First-principles data

zinc-blende BeSe, I dopant on a Se site, 1 in every 27 substituted by r²SCAN (remark: doubtful) => ΔE_sub 3.26 eV
monoclinic TiTa5 [No. 11], Hf dopant on a Ti site, 1 in every 4 substituted by PET-OMat-S (machine-learned potential) => ΔE_sub 0.22 eV
tetragonal TaPd [No. 129], Ga dopant on a Pd site, 1 in every 16 substituted by GGA-PBEsol => ΔE_sub 0.52 eV
trigonal Ta2VMoC2 [No. 156], Zr dopant on a vanadium site, 1 in every 4 substituted by GGA-PBEsol => ΔE_sub 0.08 eV
CaMo2Ge2C [P4/mmm], S substituting for C, 1 in 4 by PET-OMat-S (machine-learned potential) => ΔE_sub -0.89 eV
CaIrO4 [P21/c], Pt substituting for Ir, 1 in 4 by BEEF-vdW (remark: doubtful: it includes the strain energy of another functional's geometry) => ΔE_sub 1.42 eV
cubic La3Te4 [No. 220], S dopant on a Te site, 1 in every 16 substituted by HSE (remark: doubtful: it includes the strain energy of another functional's geometry) => ΔE_sub -0.50 eV
tetragonal Mg2Ir5B2Ge [No. 127], Ga dopant on a B site, 1 in every 8 substituted by HSE (remark: doubtful: it includes the strain energy of another functional's geometry) => ΔE_sub 2.32 eV